| formula | symmetry | system | method | remark | surface energy [J/m2] |
|---|---|---|---|---|---|
| Pt₃Si (001) | #62 | 8.3 Å film | PBEsol | - | 2.00 |
| HfSnGe₂O₈ (010) | #44 | 9.9 Å film | HSE06 | - | 1.01 |
| Ti₅In₄Al (101) | #123 | 11.6 Å film | HSEsol | doubtful: it includes the strain energy of another functional's geometry | 1.90 |
| IrIn₂O₆ (001) | #58 | 13.1 Å film | PET-MAD-S 1.6 (machine-learned potential) | - | 1.52 |
| copper(II) hexafluorozirconate (001) | #12 | 12.4 Å film | r2SCAN+rVV10 | doubtful: it includes the strain energy of another functional's geometry | 0.28 |
| Ti₂Nb₃N₅ (110) | #139 | 4.3 Å film | BEEF-vdW | doubtful: it includes the strain energy of another functional's geometry | 1.18 |
| Sc₅GeS₄ (001) | #87 | 10.4 Å film | optB86b-vdW | doubtful: it includes the strain energy of another functional's geometry | 0.84 |
| Ti3WAl2C2 | P3m1 | (11-20) surface, 7.5 Å film | HSE03 | doubtful: it includes the strain energy of another functional's geometry | 2.75 |